First-principles data

Calculations on a neutral vacant Ru site (Va_Ru) (site 2 of 3) in Ta2Ru5Al3 (space group P-1) (supercell size: 30 atoms) with HSE yield a density of states within about 0.4 eV of the Fermi level of 0.337 states/eV per atom.

Calculations on Heusler MnCo2Si (space group Fm-3m) with rVV10 yield a density of states within about 0.4 eV of the Fermi level of 0.369 states/eV per atom, a spin polarisation near the Fermi level of 70.58 % and a largest spin moment on one atom of 2.906 μB. Experimentally, it has an ordered moment of 3.6 μB (L21, for Mn).

Calculations on a neutral Ge-on-Si antisite (next to 5 Pt, 2 Si and 1 Ti) in TiPt3Si3Ge (space group Pm) (32-atom cell) with HSE yield a density of states within about 0.4 eV of the Fermi level of 0.360 states/eV per atom.

With SCAN+rVV10, we obtain for Ru2RhCo5 (space group P3m1) a density of states within about 0.4 eV of the Fermi level of 1.006 states/eV per atom, a spin polarisation near the Fermi level of -22.60 % and a largest spin moment on one atom of 1.979 μB.

With r²SCAN, we obtain for GaAlNAs (space group P2221) a density of states within about 0.4 eV of the Fermi level of 0.144 states/eV per atom.

With r²SCAN, we obtain for IrRh2Al8 (space group P1) a density of states within about 0.4 eV of the Fermi level of 0.315 states/eV per atom.

Calculations on Mo incorporated on the Nb sublattice (Mo_Nb) (next to 6 Nb and 2 Ti) in TiNb8 (space group I4/mmm) (site fraction 1/24) with r²SCAN yield a density of states within about 0.4 eV of the Fermi level of 1.372 states/eV per atom.

With GGA-PBEsol, we obtain for As incorporated on the Si sublattice (As_Si) (8-fold site) in ScRh3Si7 (space group R-3c) (site fraction 1/28) a density of states within about 0.4 eV of the Fermi level of 0.277 states/eV per atom.

Calculations on Zr incorporated on the Ti sublattice (Zr_Ti) (next to 6 Al and 6 Ti) in titanium aluminide (space group Pmma) (site fraction 1/16) with optB86b-vdW yield a density of states within about 0.4 eV of the Fermi level of 0.996 states/eV per atom.

With HSE, we obtain for Sc incorporated on the Y sublattice (Sc_Y) in Y3Fe4Si4 (space group I-42m) (site fraction 1/9) a density of states within about 0.4 eV of the Fermi level of 0.538 states/eV per atom.

Calculations on a neutral H interstitial in La2Pd4GaAl3 (space group C222) (30-atom cell) with r2SCAN+SOC yield a density of states within about 0.4 eV of the Fermi level of 0.576 states/eV per atom.

Calculations on Zr substituting for Ti (next to 8 Ti) in Ti5Nb2Au (space group I4/mmm) (1 in 20) with r2SCAN+SOC yield a density of states within about 0.4 eV of the Fermi level of 1.398 states/eV per atom.

With LDA, we obtain for Sn incorporated on the In sublattice (Sn_In) in Ti2InN MAX phase (site fraction 1/8) a density of states within about 0.4 eV of the Fermi level of 0.540 states/eV per atom.

With HSE, we obtain for MgNi2Cu3 (space group C2/m) a density of states within about 0.4 eV of the Fermi level of 0.418 states/eV per atom.

With GGA-PBEsol, we obtain for a neutral vacant Zn site (Va_Zn) (4-fold site) in Ba2Au4Zn3Ga (space group P-4m2) (supercell size: 30 atoms) a density of states within about 0.4 eV of the Fermi level of 0.492 states/eV per atom.

With GGA-PBEsol, we obtain for a neutral vacant Cu site (Va_Cu) (site 1 of 5) in Co2NiCu5 (space group Pmm2) (supercell size: 32 atoms) a density of states within about 0.4 eV of the Fermi level of 0.797 states/eV per atom, a spin polarisation near the Fermi level of -40.05 %, a net spin moment of the cell of 13.24 μB and a largest spin moment on one atom of 1.679 μB.

Calculations on Sc5CN4 (space group I4/m) with r²SCAN yield a density of states within about 0.4 eV of the Fermi level of 0.283 states/eV per atom.

Calculations on neutral Pt on the Al site (Pt_Al) in MgPt2Al (space group P4/mmm) (supercell size: 32 atoms) with MGGAC yield a density of states within about 0.4 eV of the Fermi level of 0.243 states/eV per atom.

Calculations on a neutral vacant Ge site (Va_Ge) (next to 5 Ge, 2 Nb and 3 Ti) in TiNb2Ge6 (space group C222) (supercell size: 36 atoms) with LDA yield a density of states within about 0.4 eV of the Fermi level of 0.405 states/eV per atom.

Calculations on neutral O in an interstitial position (O_i) in TiNbWN3 (space group P-6) (supercell size: 36 atoms) with HSE yield a density of states within about 0.4 eV of the Fermi level of 0.046 states/eV per atom.

Calculations on Pt substituting for Al in Nb2AlC MAX phase (space group P63/mmc) (1 in 8) with r²SCAN yield a density of states within about 0.4 eV of the Fermi level of 0.398 states/eV per atom.

With rev-vdW-DF2, we obtain for Hf12Ga3SiC8 (space group P-62m) (far pair) a density of states within about 0.4 eV of the Fermi level of 0.239 states/eV per atom.

Calculations on Fe2CoPt5Ni2 (space group P2/m) with GGA-PBEsol yield a density of states within about 0.4 eV of the Fermi level of 1.146 states/eV per atom, a spin polarisation near the Fermi level of -42.32 % and a largest spin moment on one atom of 2.945 μB.

Calculations on C incorporated on the N sublattice (C_N) (next to 3 Hf and 3 Zr) in Hf3Zr4TiN8 (space group R-3m) (site fraction 1/16) with GGA-PBEsol yield a density of states within about 0.4 eV of the Fermi level of 0.326 states/eV per atom.

Calculations on neutral N in an interstitial position (N_i) in Pd12NiSn3 (space group P4/mmm) (supercell size: 32 atoms) with r²SCAN yield a density of states within about 0.4 eV of the Fermi level of 0.635 states/eV per atom.

With r²SCAN, we obtain for TiMoWO9 (space group P4mm) (remark: doubtful: two programs disagree under PBEsol) a density of states within about 0.4 eV of the Fermi level of 0.301 states/eV per atom.

Calculations on Nb3B2 (space group P4/mbm) with vdW-DF2 yield a density of states within about 0.4 eV of the Fermi level of 0.322 states/eV per atom.

With r2SCAN+D4, we obtain for a neutral vacant Ag site (Va_Ag) (site 1 of 6) in Ag6Al5 (space group Cm) (supercell size: 33 atoms) a density of states within about 0.4 eV of the Fermi level of 0.302 states/eV per atom.

Calculations on Sc8C3NS3 (space group R-3m) with HSE yield a density of states within about 0.4 eV of the Fermi level of 0.204 states/eV per atom.

With GGA-PBEsol, we obtain for CdGaBiTe (space group Cm) a density of states within about 0.4 eV of the Fermi level of 0.069 states/eV per atom, a shear modulus (Hill average) of 17.76 GPa, a Young's modulus (Hill average) of 46.56 GPa, a Poisson's ratio (Hill average) of 0.311, a longitudinal speed of sound in a polycrystal of 3.144 km/s and a transverse speed of sound in a polycrystal of 1.647 km/s.

Calculations on Y3RhZn2 (space group P4/mmm) with optB88-vdW yield a density of states within about 0.4 eV of the Fermi level of 0.725 states/eV per atom.

Calculations on a Nb substitutional (Nb_Ag) in hcp silver (space group P63/mmc) (with 6.25% niobium) with rev-vdW-DF2 yield a density of states within about 0.4 eV of the Fermi level of 0.416 states/eV per atom.